Simulation summary

compound & space group & case & method & remark & result \\
\hline
orthorhombic osmium diboride(100) & - & 4.3 Å thick film & DFT (PBE) & - & density of states within about 0.2 eV of the Fermi level 0.355 states/eV per atom \\
hexagonal Cr1 N3 Sr3(0001) & P6_3/m & 13.1 Å thick film & r2SCAN meta-GGA & doubtful & density of states within about 0.2 eV of the Fermi level 0.197 states/eV per atom \\
orthorhombic platinum digermanide(100) & Pnnm & 8.6 Å thick film & rSCAN & - & density of states within about 0.2 eV of the Fermi level 0.592 states/eV per atom \\
trigonal C3 Hf2 Ti1(10-10) & P-3m1 & 11.1 Å thick film & DFT (PBEsol) & - & density of states within about 0.2 eV of the Fermi level 0.468 states/eV per atom \\
orthorhombic As1 Nb1 P1 Ta1(010) & Imm2 & 5.1 Å thick film & DFT (PBE) & - & density of states within about 0.2 eV of the Fermi level 0.994 states/eV per atom \\
AlCu3 & - & (111) film, about 8 Å thick & optB88-vdW & doubtful & density of states within about 0.2 eV of the Fermi level 0.384 states/eV per atom \\
NbTaC2 & P4/mmm & (110) surface, 8.9 Å film & DFT (PBEsol) & - & density of states within about 0.2 eV of the Fermi level 0.423 states/eV per atom \\
tetragonal N3 Ta2 Ti1(001) & I4/mmm & 19.5 Å thick film & r2SCAN meta-GGA & - & density of states within about 0.2 eV of the Fermi level 0.416 states/eV per atom \\
tetragonal Ag1 Sn2 & I4/mmm & - & DFT (PBEsol) & - & density of states within about 0.2 eV of the Fermi level 0.389 states/eV per atom \\
W2Ta & P-3m1 & (10-10) surface, 7.9 Å film & DFT (PBE) & - & density of states within about 0.2 eV of the Fermi level 0.977 states/eV per atom \\
BeNi & Pm-3m & (110) surface, 5.5 Å film & DFT (PBEsol) & - & density of states within about 0.2 eV of the Fermi level 0.425 states/eV per atom \\
ZrVWC2 & R3m & (11-20) surface, 9.3 Å film & DFT (PBEsol) & - & density of states within about 0.2 eV of the Fermi level 0.671 states/eV per atom \\
hcp Ag & P63/mmc & - & revPBE & - & density of states within about 0.2 eV of the Fermi level 0.290 states/eV per atom; mean Fermi velocity 13.46 10⁵ m/s \\
MoPtNi & Imm2 & (100) surface, 4.0 Å film & DFT (PBEsol) & - & density of states within about 0.2 eV of the Fermi level 1.209 states/eV per atom \\
NbCd3 & - & (111) film, about 12 Å thick, with Zn for the outermost Cd & DFT (PBEsol) & - & density of states within about 0.2 eV of the Fermi level 0.838 states/eV per atom \\
cubic Al1 Ni2 Ti1(110) & Fm-3m & 4.2 Å thick film & DFT (PBE) & - & density of states within about 0.2 eV of the Fermi level 1.161 states/eV per atom \\
rhombohedral Ag1 Al2 Ni1 & R3m & - & r2SCAN meta-GGA & - & density of states within about 0.2 eV of the Fermi level 0.448 states/eV per atom; mean Fermi velocity 5.625 10⁵ m/s \\
rhombohedral Ge1 Pb1 Sn1 Te4 & R3m & - & rev-vdW-DF2 & - & density of states within about 0.2 eV of the Fermi level 0.563 states/eV per atom \\
orthorhombic Mo1 Ti1(010) & Cmmm & 13.8 Å thick film & r2SCAN meta-GGA & - & density of states within about 0.2 eV of the Fermi level 1.060 states/eV per atom \\
rock-salt zirconium nitride(001) & - & 11.4 Å thick film & optB86b-vdW & - & density of states within about 0.2 eV of the Fermi level 0.360 states/eV per atom \\
monoclinic Al4 Ni3(001) & C2/m & 4.5 Å thick film & RPBE & - & density of states within about 0.2 eV of the Fermi level 0.605 states/eV per atom \\
orthorhombic ordered CrP0.5As0.5 & Pmn2_1 & - & PW91 & - & density of states within about 0.2 eV of the Fermi level 0.922 states/eV per atom \\
hexagonal In1 Y2(11-20) & P6_3/mmc & 10.6 Å thick film & DFT (PBEsol) & - & density of states within about 0.2 eV of the Fermi level 1.156 states/eV per atom \\
hexagonal La1 Y1(10-10) & P6_3/mmc & 12.7 Å thick film & r2SCAN meta-GGA & - & density of states within about 0.2 eV of the Fermi level 1.660 states/eV per atom \\